First-principles data

## Ta3Pb in No. 123
HSE06 results
density of states within about 0.2 eV of the Fermi level: 0.398 states/eV per atom
mean Fermi velocity: 4.428 10⁵ m/s

## SrCaCl4 in Cmmm
PBEsol results
static dielectric constant: 7.2

## Ni2Al in No. 227
optB88-vdW results
formation energy: -0.27 eV/atom

## Cs2PbCl4Br2 in No. 139, keeping the Cs2GeCl4Br2 lattice
r²SCAN results
theoretical smallest direct gap: 1.021 eV

## YAu5 in No. 216
optPBE-vdW results
volume: 20.2 Å³/atom

## Ba2Cu3S5 in Cmmm, +2% biaxial strain in the (001) plane
N12 results
density of states within about 0.2 eV of the Fermi level: 0.357 states/eV per atom
energy relative to the unstrained cell: 8.088 meV/atom
mean in-plane stress, positive in tension: 2.891 GPa

## Sr2CrO2Cl2 in No. 139
PBEsol+SOC results
remark: not the ground state
largest spin moment on one atom: 3.441 μB
largest orbital moment on one atom, in size: 0.039 μB

## Ga2C in P63/mmc
r²SCAN results
lowest optical phonon at the zone centre (negative if imaginary): 70.35 cm⁻¹

## CsKPdI4 in No. 47
HSE06 results
formation energy: -1.21 eV/atom

## gamma-TeO2, under uniaxial strain of -2.4% in the [100] direction
revPBE0 results
theoretical band gap: 4.98 eV
lab value: unstrained TeO2 (amorphous): optical gap = 3.44 eV

## AgZnInSe3 in No. 8
SevenNet-0+D3(BJ) (machine-learned potential) results
highest zone-centre vibration of the computed cell: 212.8 cm⁻¹

## Ca4HgO5 in No. 87
LAK results
formation energy: -2.66 eV/atom